DFT results

PET-MAD (a learned potential) run on O hopping along Si⁰-Si³⁺-O at a Si(001)/SiO2 interface, model B (entry 41: Si-Si 2.36 Å, Si-O-Si 148°) finished: net energy change on hopping = 6.20 eV, migration barrier = 6.20 eV
HSE06 (VASP, on a learned potential's structure) run on C transfer between bridging O atoms on the same Si⁴⁺ (Si–O–Si angles 137° and 138°) around site 79 in a-SiO₂ model A finished: net energy change on hopping = -0.319 eV, migration barrier = 2.04 eV
r²SCAN (VASP, relaxed, force limit: 0.01) run on sulfur dopant on germanium site 8 (surrounded by 9 Ti) in the film of an a-Ti₀.₆₂(Si,Ge)0.38-on-Si₀.₅Ge₀.₅ contact (sample 3) finished: segregation energy ΔE_seg vs. bulk = -2.96 eV, ΔΦBn = -0.0218 eV, V_doped − V_undoped = -2.79 Å^3
PET-MAD (a learned potential) run on O–Si(IV)–O diffusion step for arsenic at the model D interface between Si(111) and SiO₂ (around site 20, with Si–O–Si angles of 140° and 155°) finished: ΔEf referenced to the same atom in the Si crystal = 4.02 eV, net energy change on hopping = 0.463 eV
MP2 (Psi4) run on CF3COF leaving (H3C)3Si-OCF2CF3 finished: Ea = 1.556 eV, ΔEr = 0.027 eV
r²SCAN (VASP, relaxed) run on sample 1 of Si₀.₅Ge₀.₅ contacted by amorphous Ti₀.₅₀(Si,Ge)0.50 with the Si atom at site 1 of plane 3 (adjacent to 2 Ge and 2 Si) replaced by P finished: segregation energy ΔE_seg vs. bulk = -0.446 eV, ΔΦBn = -0.544 eV, V_doped − V_undoped = -0.224 Å^3
BEEF-vdW (VASP) run on oxygen on Hf_ML/Sc(0001) finished: E_ads(O) at 1/4 ML = -6.19 eV, ΔΦ at 1/4 ML = -0.23 eV, O–surface stretching frequency at 1/4 ML = 385 cm-1
PET-MAD (a learned potential) run on Σ3(112) grain boundary in Cu with C in hole 3 and its roomy atom taken out and its tight atom taken out finished: per-defect segregation energy = -0.425 eV, grain boundary energy = 1.78 J/m2, grain-boundary free volume = 1.26 Å
r²SCAN (VASP, on a learned potential's structure, mesh: 2) run on B hopping along Si³⁺-O-C(for Si³⁺) at a Si(110)/SiO2 interface, model E (across 21: Si-O-Si 139°) with charge +1 finished: energy of formation relative to the atom in the silicon crystal and an identically charged host = 1.02 eV, net energy change on hopping = -2.16 eV
r²SCAN (our DFT code, relaxing) run on Mo Σ3(111) with O_i at each of GB sites 2 and 3 finished: per-defect segregation energy = -2.24 eV, grain-boundary free volume = 0.901 Å, specific resistance = 1.827 fΩ m²
r²SCAN (our DFT code, on a learned potential's structure, mesh ang: 32) run on Cu Σ3(111) grain boundary with S substituted at the loose site (2× supercell) finished: per-defect segregation energy = 0.142 eV, grain boundary energy = 0.233 J/m2
a tunnelling model on r²SCAN (VASP, relaxed) run on Sb-on-Si defect in atomic layer 2 (site 1, next to 4 Si atoms) of the Si/amorphous Co₀.₅₀Si₀.₅₀ junction, sample 4 finished: log₁₀ of the contact resistance-area product in Ω·cm² = -9.31
kinetic Monte Carlo on r²SCAN (our DFT code) run on O adsorbed on monolayer Ru on Pt(111) after exposure to 1.5 L of O₂ at 400 K finished: oxygen coverage θO = 0.046 ML
r²SCAN (VASP, free layers: 2, k points: 12, layers: 4) run on oxygen on Al(111) finished: E_ads(O) at 1/4 ML = -4.61 eV, ΔE_ads(O, 1/4 → 1/2 ML) = -4.95 eV, ΔΦ at 1/4 ML = -0.13 eV, O–surface stretching frequency at 1/4 ML = 381 cm-1
HSE06 (VASP, on relaxed structures, arrangements: 3) run on carbon migration along the Ge-O-Si⁴⁺ bridge with germanium in place of one Si⁴⁺ in model A of amorphous SiO₂ (across 31: Si-O-Si angle of 142°) finished: ΔEf referenced to the same atom in the Si crystal = 3.76 eV, net energy change on hopping = 0.704 eV
PET-MAD (a learned potential) run on nitrogen jump along Si¹⁺–B–Ge with boron on the oxygen site and germanium on the Si³⁺ site at the +8.5%-strained Si(001)/SiO₂ interface (model B, across the 167° Si–O–Si bridge at site 31) finished: net energy change on hopping = -0.107 eV, migration barrier = 2.35 eV